DFT results

DFT-LDA predicts that the (110) surface of cubic SnNiMn [F-43m, No. 216] (slab thickness = 6.1 Å) has a work function φ of 4.4 eV.